Computed values

Q: What does PBE+D3(BJ) give for the (010) surface of monoclinic NaOH [P21/m] (10.1 Å film)?
A: The electron affinity is 1.51 eV.